According to PBEsol, monoclinic ScYN₂ in #12 (atomic ordering with R3̄m symmetry) has an energy relative to the C2/m order of -9.433 meV/atom.
According to MACE-MPA-0 (machine-learned potential), tetragonal InSn in #123 has an energy relative to the C2/m order of -1.352 meV/atom.
According to LDA, triclinic YLaN₂ in #2 (remark: doubtful: it includes the strain energy of another functional's geometry) has an energy relative to the C2/m order of 6.395 meV/atom.
According to WC, Na2ZnSnO4 in P1 (remark: doubtful: it includes the strain energy of another functional's geometry) has an energy relative to the C2/m order of 14.01 meV/atom.
According to PBEsol, triclinic InSc₂Y₂N₅ in #1 (ordering with P1 symmetry, 53% of pairs unlike) has an energy relative to the C2/m order of -0.839 meV/atom.
At the LDA level, rhombohedral ordered Mg₀.₅Zn₀.₅O in #166 (remark: doubtful: it includes the strain energy of another functional's geometry) shows an energy relative to the C2/m order of 8.350 meV/atom.
At the TPSS level, monoclinic ordered Hf₀.₅Ti₀.₅N in #8 (remark: doubtful: it includes the strain energy of another functional's geometry) shows an energy relative to the C2/m order of -2.100 meV/atom.
At the PBEsol level, monoclinic ordered PbS₀.₅Te₀.₅ in #12 (atomic ordering with R3̄m symmetry) shows an energy relative to the C2/m order of -18.88 meV/atom.
According to PBE, monoclinic NbTaLi₂O₆ in #5 (remark: doubtful: it includes the strain energy of another functional's geometry) has an energy relative to the C2/m order of 0.681 meV/atom.
At the LDA level, triclinic Y₂LiNaS₄ in #1 (atomic ordering with Cm symmetry) (remark: doubtful: it includes the strain energy of another functional's geometry) shows an energy relative to the C2/m order of 25.21 meV/atom.
According to PBE0, monoclinic ordered PbSe₀.₅Te₀.₅ in #8 (remark: doubtful: it includes the strain energy of another functional's geometry) has an energy relative to the C2/m order of -8.067 meV/atom.
At the rev-vdW-DF2 level, hexagonal MoSeTe in #186 shows an energy relative to the C2/m order of 10.74 meV/atom.